formula; symmetry; case; functional; remark; result
hydrogen-passivated Si(100)-2×1 surface with one H bonded to each dimer Si atom; -; reaction Si-H* + TaCl5 → Si-Cl* + TaHCl4 (ligand's swap with surface hydrogen), periodic cell with a 1.18 nm² cross section; r²SCAN+rVV10; not checked against measurements; "reactant adsorption energy (negative if bound) -0.77 eV; net energy change from isolated reactants to isolated products 0.37 eV; reaction energy ΔE from non-interacting reactants to adsorbed products, desorption not included -0.07 eV; gaseous product desorption energy 0.44 eV"
amorphous InGaO_x (In/Ga = 1/2); -; "In atom (bonded to 6 O; 2.78 Å from the defect) at interstitial H (charge +1; as a hydroxyl; nearest metals Ga at 2.3 Å, Ga at 2.4 Å, In at 2.8 Å, Ga at 3.0 Å and Ga at 3.0 Å)"; LAK on r²SCAN geometries; "such values missed their lab check, which had only other elements; a learned potential made the glass"; QCC C_Q for In-115 224 MHz
Ge-H cleavage, GeH₂(GeH₃)-H cluster for Ge, OH⁻ with N(CH₃)₄⁺, aqueous; -; direct mechanism with no adduct intermediate, 3 additional explicit waters, preformed etchant complex at 1 mol/L; r²SCAN-D4/SMD//B3LYP-D4; "this method missed its lab check; rough, as its top isn't a saddle; ωB97M-V's barriers for Ge and SiGe are far above those from measured etch rates"; "free energy of activation ΔG_act (25 °C, max. rise from reactants or any prior minimum) 117.2 kJ/mol; log10 of the Eyring rate constant per bond (s⁻¹) at 25 °C and 1 M preassociated etchant -7.7"
dissociation of WF₆* into WF₅* and F* on the Si-terminated (112) surface of tetragonal WSi₂ precovered with 14.5 Si/nm²; -; simulation cell of 1.24 nm² in the surface plane; harmonic transition-state theory on r²SCAN+rVV10//rev-vdW-DF2; "the same calculation in rev-vdW-DF2 missed its lab check on clean surfaces' barriers; an adsorbed state may be short-lived; the search may have missed a lower arrangement of the layer; the saddle is mainly another motion than the bond's breaking; may be too fast, as any rise to the separated fragments isn't counted"; "log10 of the forward rate constant in s⁻¹ at 200 °C 13.0; log10 of the forward rate constant in s⁻¹ at 300 °C 12.8; log10 of the forward rate constant in s⁻¹ at 400 °C 12.7"
Hf₀.₅Zr₀.₅O₂ in the antipolar Pbca structure, dual-substituted on the cation sublattice with 12.5% Sc and 6.25% Mo; -; no applied stress, one SQS realization with cell contents Hf₁₃Zr₁₃Sc₄Mo₂O₆₄; DFT-LDA; not checked against measurements; "smallest pseudocubic lattice constant 4.950 Å; median of the three pseudocubic lattice parameters 5.000 Å; longest edge of the pseudocubic cell 5.175 Å"
Zn₂SnO₄ (P₄₁₂₂) with Ta at 3.1×10²¹ cm⁻³ on 12.5% of Zn sites; -; charge-neutral periodic doping, site bonded to 6 oxygen atoms, cell fixed to the undoped r2SCAN lattice, dopant site symmetry 1, no spin-orbit interaction; TASK on r²SCAN geometries; "not checked against measurements; its carriers are neither clearly free nor bound; the conduction band edge is ill-defined"; "doping-induced shift of the lowest sublevel of the split conduction band edge (majority spin) -1.644 eV; percentage spectral weight in the lowest-lying majority-spin level of the split conduction band bottom 38 %; change in energy on doping of the second-lowest component of the split majority-spin conduction band edge 0.721 eV; SW of the second-lowest conduction-band-edge sublevel, majority spin 48 %"
amorphous Ga-Zn oxide (Ga:Zn = 1:1); -; "Zn atom (bonded to 4 O; 3.06 Å from the defect) at interstitial H (charge -1; as a hydroxyl; nearest metals Zn at 2.5 Å, Ga at 2.5 Å, Zn at 2.5 Å, Ga at 2.6 Å and Ga at 3.0 Å)"; r²SCAN; "not checked against measurements; a learned potential made the glass; metals trap two of the electrons; includes a lasting rearrangement of the glass; without the cell's charged background, about 0.2 eV higher per unit of positive charge; with the core hole its sign may differ"; "Zn 1s binding energy shift in the initial-state approximation, relative to the Zn mean in the pristine film -0.10 eV; Zn 1s binding energy shift in the initial-state approximation, relative to the same atom without the defect 0.13 eV"
V_O + N near the interface of a-HfO₂ on a-SiO₂; -; depth in a-HfO₂ = 1.2 Å, relative to interface 1; r²SCAN; "one site in one model; a metastable level in HSE06; includes a wider rearrangement of the stack; the same calculation in HSE06 missed its lab check"; "thermodynamic transition level ε(+2/+1) relative to the valence band maximum of amorphous HfO₂ 1.72 eV; thermodynamic transition level ε(+1/0) relative to the valence band maximum of amorphous HfO₂ 1.13 eV"
H elimination from adsorbed SiHCl₃ to adsorbed SiCl₃ on Si-terminated RhSi(011) (MnP-type, lattice axes b < a < c) carrying 20.2 Rh/nm²; -; simulation cell of 1.58 nm² in the surface plane; optB88-vdW//rev-vdW-DF2; "the same calculation in rev-vdW-DF2 missed its lab check on clean surfaces' barriers; an adsorbed state may be short-lived; it may split as it lands; the path may rise further; only an estimate, as no saddle converged; further bonds break past the saddle"; activation energy from the adsorbed reactant 0.21 eV
amorphous HfO₂ surface model (OH coverage = 6.7 nm⁻²); -; band of the antisymmetric Hf-O stretch of OH bonded to two Hf (one mode per cell) at the reacting site before the step O-H* + O-HfCl3* → (O)2HfCl2* + HCl (earlier: HfCl4 binds at O-H and loses Cl as HCl), lateral cell size 1.2 nm²; rev-vdW-DF2; one small patch, and a learned potential made the glass; mean internuclear distance r of the bonds taking part in the stretch 2.134 Å
hexagonal La2O3; P-3m1; B on La's site; DD-RSH-CAM; this charge state isn't settled; "B–O nearest-neighbour bond length for charge +4 1.37 Å; B dopant offset from the lattice site at q = +4 1.30 Å; B–O nearest-neighbour bond length for charge +3 1.36 Å; B dopant offset from the lattice site at q = +3 1.27 Å; B–O nearest-neighbour bond length for charge +2 1.37 Å; B dopant offset from the lattice site at q = +2 1.28 Å"
alpha-aluminium oxide; -; Ta_Al defect, charge -1, spin 3/2, about C3 symmetry, nucleus: O with 4 Al at 1.85 to 2.00 Å, 3.23 Å from the atom with the most spin, mean of 3 alike; PBEsol on HSE06 geometries; -; "¹⁷O A_iso -2.21 MHz; ¹⁷O anisotropic HFCC A_aniso (A∥ = A_iso + 2A_aniso) -0.50 MHz; oxygen-17 quadrupole coupling constant (QCC) 2.14 MHz; Voronoi spin population of the atom 0.018 electrons"
H₂SO₅ oxidation of the Si–H bond of the Si model cluster Si(SiH₃)F₂–H in water; -; stepwise oxidation mechanism, with 3 additional explicit waters, etchant as a preformed complex at 1 M; ωB97M-V/C-PCM//B3LYP-D4; "this method missed its lab check; the change with temperature is unreliable"; "log10 of the Eyring rate constant per bond (s⁻¹) at 80 °C and 1 M preassociated etchant -5.3; log10 of the Eyring rate constant per bond (s⁻¹) at 130 °C and 1 M preassociated etchant -4.2"
α-cristobalite SiO2(101) with 4.9 single silanols per nm²; -; "band of the bend of OH bonded to Si (mixed with the Si-O stretch of OH bonded to Si; motion of the slab's own bonds; 4 modes per cell) at the reacting site after the step O-H* + SiMe3Cl → O-SiMe2Cl* + CH4, 1.6 nm² cell"; r²SCAN+rVV10; the product may have lower forms; contrib. of named motion to band 53 %
gas-phase protolysis SiH(N(CH3)2)3 + HI → SiI(N(CH3)2)3 + H2; -; -; ωB97M-V//ωB97X-D3(BJ); "this method missed its lab check on activation energies; a far lower saddle may exist"; activation enthalpy at 298 K relative to the separated reactants on the singlet surface 108.5 kJ/mol
gaseous TiCl3(Me-amd)⁻; -; doublet, anion of: trichloro(N,N'-dimethylacetamidinato)titanium; ωB97X-D3(BJ); -; zero point energy (ZPE) 3.691 eV